Calculated properties

PBEsol+SOC run on trigonal Co2Si3 [P-3m1, No. 164], (0001) facet, 18.5 Å slab finished: vacuum work function = 4.70 eV
DFT-PBEsol run on L10 VRh, (101) facet, 6.5 Å slab finished: vacuum work function = 4.85 eV
DFT-HSE06 run on BaMgAu2Al2 [P-3m1], (11-20) surface, 6.7 Å film finished: vacuum work function = 3.65 eV
DFT (LDA) run on orthorhombic CoPd5 [Cmmm, No. 65], (100) facet, 7.6 Å slab finished: vacuum work function = 5.28 eV